First-principles data

orthorhombic MgBe2Te3 [Cmc2_1], (310) surface plane by r2SCAN → specific surface energy 0.35 J/m^2
monoclinic Pd5Te [C2/m], (023) surface plane by r²SCAN+rVV10 → specific surface energy 1.42 J/m^2
KGaSb4 [Pnma] by derived from AMSET without the carriers' screening of phonons (r²SCAN's bands fitted to HSE06's, with spin-orbit coupling), and from the phonons' Boltzmann equation (r²SCAN+rVV10) → figure of merit zT at 600 K and optimal hole doping, with κ_l scaled from its 300 K value 0.565
tetragonal Sb2O(SO4)2 [P4_12_12] by HSE06, of the electrons alone, at long wavelengths → birefringence magnitude 0.091, refr. index 1.702